Simulation summary

r²SCAN+rVV10 gives the etch step (*O)2Si(OH)2 + HF(g) + NH3(g) → (*O)SiF(OH)2 + *OH + NH3(g) (HF breaking the Si-O back bond, with NH3 as the proton's relay) on amorphous SiO2 with an OH coverage of 4.1 nm⁻² (one Si at the site coordinated before the step to O at 1.60, 1.63, 1.64 and 1.64 Å, 1.45 nm² simulation cell) (remark: one patch of a glass that a learned potential made; one site of one small amorphous model; the saddle covers only a later part of the step; the surface is metastable, as it has a lower form) a lower limit of the imaginary vibrational frequency at the transition state of 94 1/cm.